[ωB97M-V//r2SCAN+rVV10] fluorinated m-HfO2(-111) with 18.3 F/nm², reaction Hf* + 4 F* + Al(CH3)3(g) → Hf vacancy + HfF3(CH3)(g) + AlF(CH3)2(g) at a top Hf atom (originally bonded to already come out onto the surface, 6.3 Å from its site, and has 6 F), restructured surface, 1.31 nm² supercell (remark: r2SCAN+rVV10 missed its lab check on which materials etch; the surface has many rebuilt forms, and lower ones may exist; the surface is metastable, as it has a lower form): ΔE_rxn per atom removed (overall reaction) = 3.04 eV
[ωB97M-V//r2SCAN+rVV10] crystalline SnF4 [I4/mmm], etch reaction SnF4(s) + 4 HCl(g) → SnCl4(g) + 4 HF(g) (remark: only r2SCAN+rVV10 has a lab check's verdict): ΔE_rxn per atom removed (overall reaction) = 0.39 eV
[RPBE//r2SCAN+rVV10] (10-10) LaCl3, reaction La* + 3 Cl* + 2 Hhfac(g) → La vacancy + LaCl(hfac)2(g) + 2 HCl(g) at a top La atom (originally bonded to 8 Cl), periodic surface cell, 1.96 nm² in area (remark: r2SCAN+rVV10 missed its lab check on which materials etch): ΔE_rxn per atom removed (overall reaction) = 1.53 eV
[rev-vdW-DF2//r2SCAN+rVV10] fluorinated (110)-oriented rutile SnO2 with a surface fluorine concentration of 9.3 atoms nm⁻², reaction Sn* + 4 F* + 4 Hacac(g) → Sn vacancy + Sn(acac)4(g) + 4 HF(g) at a top Sn atom (originally bonded to 5 O and 1 F), periodic surface cell, 1.29 nm² in area (remark: r2SCAN+rVV10 missed its lab check on which materials etch; sensitive to the slab's thickness): ΔE_rxn per atom removed (overall reaction) = 5.28 eV
[ωB97M-V//r2SCAN+rVV10] amorphous AlOF, reaction Al* + 3 F* + HNMe2(g) → Al vacancy + AlF2(NMe2)(g) + HF(g) at a top Al atom (originally bonded to 4 F and 2 O), in a rebuilt form of the surface, 1.39 nm² cell (remark: r2SCAN+rVV10 missed its lab check on which materials etch; one site of one small amorphous model): ΔE_rxn per atom removed (overall reaction) = 6.26 eV
[RPBE//r2SCAN+rVV10] Co(0001) surface with an adatom, reaction Co* + H(Me2amd)(g) → Co(Me2amd)(g) + 0.5 H2(g) (Me2amd = N,N'-dimethylacetamidinate) at the added Co atom (originally bonded to 3 Co), periodic surface cell, 1.31 nm² in area (remark: not checked against measurements): ΔE_rxn per atom removed (overall reaction) = 2.57 eV
[RPBE//r2SCAN+rVV10] (110) ZnF2, reaction Zn* + 2 F* + SiI4(g) → Zn vacancy + ZnFI(g) + SiFI3(g) at a top Zn atom (originally bonded to 5 F), periodic surface cell, 1.65 nm² in area (remark: r2SCAN+rVV10 missed its lab check on which materials etch): ΔE_rxn per atom removed (overall reaction) = 0.45 eV
[RPBE//r2SCAN+rVV10] α-AlF3(01-12) carrying one AlF3 adspecies, reaction Al* + 3 F* + SiH4(g) → AlHF2(g) + SiH3F(g) at the added Al atom (originally bonded to 5 F), periodic surface cell, 1.92 nm² in area (remark: r2SCAN+rVV10 missed its lab check on which materials etch): ΔE_rxn per atom removed (overall reaction) = 2.27 eV
[r2SCAN+rVV10] amorphous HfOF2, reaction Hf* + 4 F* + Al(CH3)3(g) → Hf vacancy + HfF3(CH3)(g) + AlF(CH3)2(g) at a top Hf atom (originally bonded to 6 F), 1.39 nm² cell (remark: this method missed its lab check on which materials etch; one site of one small amorphous model): ΔE_rxn per atom removed (overall reaction) = 3.06 eV
[rev-vdW-DF2//r2SCAN+rVV10] surface-fluorinated wurtzite ZnO(10-10), θ(F) = 11.9 nm⁻², reaction Zn* + 2 F* + C2H6(g) → Zn vacancy + ZnF(C2H5)(g) + HF(g) at a top Zn atom (originally bonded to 4 F and 1 O), periodic surface cell, 1.34 nm² in area (remark: r2SCAN+rVV10 missed its lab check on which materials etch; the surface is metastable, as it has a lower form): ΔE_rxn per atom removed (overall reaction) = 2.85 eV
[ωB97M-V//r2SCAN+rVV10] β-ZrF4 (100) facet, reaction Zr* + 4 F* + 2 H2(g) → Zr vacancy + ZrH2F2(g) + 2 HF(g) at a top Zr atom (originally bonded to 6 F), periodic surface cell, 1.54 nm² in area (remark: r2SCAN+rVV10 missed its lab check on which materials etch): ΔE_rxn per atom removed (overall reaction) = 7.85 eV
[rev-vdW-DF2//r2SCAN+rVV10] crystalline YF3 [Pnma], etch reaction YF3(s) + 2 HCl(g) → YFCl2(g) + 2 HF(g) (remark: only r2SCAN+rVV10 has a lab check's verdict): ΔE_rxn per atom removed (overall reaction) = 4.29 eV
[HSE06-D3(BJ)//r2SCAN+rVV10] (0001) LaF3, reaction La* + 3 F* + 2 NMe3(g) → La vacancy + LaF3(NMe3)2(g) at a top La atom (originally bonded to 9 F), periodic surface cell, 1.33 nm² in area (remark: not checked against measurements): ΔE_rxn per atom removed (overall reaction) = 3.85 eV
[ωB97M-V//r2SCAN+rVV10] clean (0001)-oriented α-Al2O3 slab, reaction Al* + 3 HCl(g) + 2 NH3(g) → Al vacancy holding 3 H + AlCl3(NH3)2(g) at a top Al atom (originally bonded to 3 O), periodic surface cell, 1.37 nm² in area (remark: not checked against measurements): ΔE_rxn per atom removed (overall reaction) = -3.87 eV
[r2SCAN+rVV10] amorphous ZrF4 model, reaction Zr* + 4 F* + 3 CH4(g) → Zr vacancy + ZrF(CH3)3(g) + 3 HF(g) at a top Zr atom (originally bonded to 6 F), periodic surface cell, 1.39 nm² in area (remark: this method missed its lab check on which materials etch; one site of one small amorphous model): ΔE_rxn per atom removed (overall reaction) = 10.41 eV
[r2SCAN+rVV10] amorphous HfF4 model, reaction Hf* + 4 F* + 3 SiH4(g) → Hf vacancy + HfH3F(g) + 3 SiH3F(g) at a top Hf atom (originally bonded to 6 F), periodic surface cell, 1.39 nm² in area (remark: this method missed its lab check on which materials etch; one site of one small amorphous model): ΔE_rxn per atom removed (overall reaction) = 6.52 eV
[RPBE//r2SCAN+rVV10] crystalline CuO [P21/c], etch reaction CuO(s) + 2 Hhfac(g) → Cu(hfac)2(g) + H2O(g) (remark: only r2SCAN+rVV10 has a lab check's verdict; r2SCAN+rVV10 distorts this crystal's cell): ΔE_rxn per atom removed (overall reaction) = -0.48 eV
[rev-vdW-DF2//r2SCAN+rVV10] GaF3(01-12) with a single GaF3 unit added, reaction Ga* + 3 F* + 3 Hacac(g) → Ga(acac)3(g) + 3 HF(g) at the added Ga atom (originally bonded to 6 F), periodic surface cell, 2.01 nm² in area (remark: r2SCAN+rVV10 missed its lab check on which materials etch): ΔE_rxn per atom removed (overall reaction) = 1.26 eV
[HSE06-D3(BJ)//r2SCAN+rVV10] (01-12) InF3, reaction In* + 3 F* + SiI4(g) → In vacancy + InF2I(g) + SiFI3(g) at a top In atom (originally bonded to 6 F), periodic surface cell, 1.17 nm² in area (remark: r2SCAN+rVV10 missed its lab check on which materials etch): ΔE_rxn per atom removed (overall reaction) = 3.33 eV
[ωB97M-V//r2SCAN+rVV10] (10-14) NiCl2, reaction Ni* + 2 Cl* + 2 H(Me2amd)(g) → Ni vacancy + Ni(Me2amd)2(g) + 2 HCl(g) (Me2amd = N,N'-dimethylacetamidinate) at a top Ni atom (originally bonded to 5 Cl), periodic surface cell, 1.44 nm² in area (remark: r2SCAN+rVV10 missed its lab check on which materials etch): ΔE_rxn per atom removed (overall reaction) = 3.99 eV
[rev-vdW-DF2//r2SCAN+rVV10] CdF2(111), reaction Cd* + 2 F* + CH4(g) → Cd vacancy + CdF(CH3)(g) + HF(g) at a top Cd atom (originally bonded to 7 F), 1.50 nm² cell (remark: r2SCAN+rVV10 missed its lab check on which materials etch): ΔE_rxn per atom removed (overall reaction) = 4.17 eV
[rev-vdW-DF2//r2SCAN+rVV10] Pt(111) surface with an adatom, reaction Pt* + 2 HCl(g) + 2 NH3(g) → PtCl2(NH3)2(g) + H2(g) at the added Pt atom (originally bonded to 3 Pt), periodic surface cell, 1.67 nm² in area (remark: not checked against measurements; its electronic state is in doubt; r2SCAN+rVV10's magnetism here may be an artefact): ΔE_rxn per atom removed (overall reaction) = -1.76 eV
[HSE06-D3(BJ)//r2SCAN+rVV10] crystalline ScF3 [Pm-3m], etch reaction ScF3(s) + 3 HBr(g) → ScBr3(g) + 3 HF(g) (remark: only r2SCAN+rVV10 has a lab check's verdict): ΔE_rxn per atom removed (overall reaction) = 3.79 eV
[r2SCAN+rVV10] bulk Ga2O3 [C2/m], etch reaction 1/2 Ga2O3(s) + 3 CH3COOH(g) → Ga(CH3COO)3(g) + 1.5 H2O(g): ΔE_rxn per atom removed (overall reaction) = 0.32 eV
[RPBE//r2SCAN+rVV10] (111)-oriented bixbyite In2O3 with a clean surface, reaction In* + 3 H(Me2amd)(g) → In vacancy holding 3 H + In(Me2amd)3(g) (Me2amd = N,N'-dimethylacetamidinate) at a top In atom (originally bonded to 5 O), periodic surface cell, 1.78 nm² in area (remark: r2SCAN+rVV10 missed its lab check on which materials etch): ΔE_rxn per atom removed (overall reaction) = 0.35 eV
[ωB97M-V//r2SCAN+rVV10] (10-14) MgCl2, reaction Mg* + 2 Cl* + CO(g) → Mg vacancy + MgCl2(CO)(g) at a top Mg atom (originally bonded to 5 Cl), periodic surface cell, 1.56 nm² in area (remark: not checked against measurements): ΔE_rxn per atom removed (overall reaction) = 3.00 eV
[HSE06-D3(BJ)//r2SCAN+rVV10] MnCl2(10-14), reaction Mn* + 2 Cl* + 2 pyridine(g) → Mn vacancy + MnCl2(py)2(g) (py = pyridine) at a top Mn atom (originally bonded to 5 Cl), 1.58 nm² cell (remark: not checked against measurements): ΔE_rxn per atom removed (overall reaction) = 0.69 eV
[RPBE//r2SCAN+rVV10] crystalline CuCl2 [C2/m], etch reaction CuCl2(s) + 2 PMe3(g) → CuCl2(PMe3)2(g) (remark: only r2SCAN+rVV10 has a lab check's verdict): ΔE_rxn per atom removed (overall reaction) = -1.36 eV
[ωB97M-V//r2SCAN+rVV10] (110) MgF2, reaction Mg* + 2 F* + CH4(g) → Mg vacancy + MgF(CH3)(g) + HF(g) at a top Mg atom (originally bonded to 5 F), periodic surface cell, 1.58 nm² in area (remark: r2SCAN+rVV10 missed its lab check on which materials etch): ΔE_rxn per atom removed (overall reaction) = 7.91 eV
[r2SCAN+rVV10] fluorinated anatase TiO2(101) at an F density of 10.3 per nm², reaction Ti* + 4 F* + 3 CH4(g) → Ti vacancy + TiF(CH3)3(g) + 3 HF(g) at a top Ti atom (originally bonded to 4 O and 2 F), periodic surface cell, 1.16 nm² in area (remark: this method missed its lab check on which materials etch): ΔE_rxn per atom removed (overall reaction) = 10.45 eV
[RPBE//r2SCAN+rVV10] crystalline CoCl2 [R-3m], etch reaction CoCl2(s) + H(Me2amd)(g) → CoCl(Me2amd)(g) + HCl(g) (Me2amd = N,N'-dimethylacetamidinate) (remark: only r2SCAN+rVV10 has a lab check's verdict): ΔE_rxn per atom removed (overall reaction) = 1.00 eV
[HSE06-D3(BJ)//r2SCAN+rVV10] crystalline ZnCl2 [Pna21], etch reaction ZnCl2(s) + CH3OH(g) → ZnCl(OCH3)(g) + HCl(g) (remark: only r2SCAN+rVV10 has a lab check's verdict): ΔE_rxn per atom removed (overall reaction) = 2.72 eV